Calculated properties

At the PBE0-D3(BJ)/SMD//B3LYP-D4 level, the aqueous cleavage of the Si-H bond of SiH(SiH3)2-H (a cluster model of silicon) by water (helped by ethylenediamine) (microsolvated by 3 extra waters, 1 mol/L etchant, associative route) (remark: this method missed its lab check; the change with temperature is unreliable) shows a log10 of the pseudo-first-order Eyring rate constant per bond in s⁻¹ at 80 °C and 1 mol/L etchant of 0.7.

At the LC-ωPBE-D3(BJ)/SMD//B3LYP-D4 level, Si–H bond oxidation in SiH2F-H by aqueous H2O2 (3 more waters included explicitly, 1 mol dm⁻³ etchant, oxidation proceeds stepwise) (remark: this method missed its lab check; the change with temperature is unreliable) shows a log10 of the pseudo-first-order Eyring rate constant per bond in s⁻¹ at 80 °C and 1 mol/L etchant of -6.1.